DFT results

Formula & Theory & Remark & ΔE_rxn (species adsorbed separately) [eV] \\
\hline
elementary step CH2CO* + * → CHCO* + H* on Mo(110) & RPBE//rev-vdW-DF2 & not checked against measurements & -0.59 \\
CCHC(C)O* → CCHCO* + C* on Ru(10-15) & rev-vdW-DF2 & not checked against measurements & 0.18 \\